First-principles data

r²SCAN run on Sn3Ni3La2Sr (C2/m, no. 12) finished: net magnetization = 0.0 μB per atom
GGA-PBE run on CuBS (R3m, no. 160) finished: formation energy from the elements = 0.1 eV atom⁻¹
r2SCAN+rVV10 run on La10Te9 (P4/m) finished: formation energy from the elements = -1.7 eV atom⁻¹
r2SCAN+U run on Mn3BaO4 (P21/m, no. 11) finished: volume per atom = 15 A^3/atom
r²SCAN run on CrLaN3 (C2/c, no. 15) finished: volume per atom = 15 A^3/atom
HSE run on thallium gallium selenide (I4/mcm, no. 140) finished: calculated minimum vertical gap between the valence and conduction bands = 1.03 eV
r2SCAN+U run on CrCsO2 (C2/m, no. 12) finished: density = 3.93 g/cm3
r²SCAN run on Mn2NBr (R-3m, no. 166) finished: volume per atom = 15 A^3/atom